DFT results

According to r²SCAN, BaCuN (space group C2/c) has a magnetic moment of 0.00 μB/atom.
At the r²SCAN+DMFT at 600 K with U = 6 eV, J = 0.42 eV and a fixed double counting, paramagnetic level, Mn5B6 (space group Cmmm) (u: 6.0, j: 0.42, double counting: fixed, bands: r2scan, kelvin: 600) shows a paramagnet's gap by DMFT of 0.0 eV and a paramagnet's largest lasting local moment along one axis by DMFT of 0.64 μB.